ordered Zr<sub>0.5</sub>Ti<sub>0.5</sub>N [P4/mmm] | r2SCAN | compression modulus: 272 GPa
AgZnGaS3 [Cm] | Boltzmann equation in the hybrid HSE06 | κ<sub>C</sub>/(κ<sub>P</sub> + κ<sub>C</sub>) at room temperature (phonon BTE, HSE06): 2.29 % | ratio of κ<sub>L</sub> along the most conductive direction to that along the least conductive at room temperature (Boltzmann transport, HSE06): 1.33 | HSE06 Boltzmann-transport lattice thermal conductivity κ<sub>l</sub> along the poorest-conducting direction at room temperature: 3.33 W/m·K | avg. phonon linewidth/frequency (300 K, BTE, HSE06): 2.73 % | mean phonon thermal conductivity at room temperature from Boltzmann transport with the HSE06 hybrid functional: 3.86 W/m·K | κ<sub>l</sub>,avg (HSE06, T = 300 K, grain size 20 nm): 1.13 W/m·K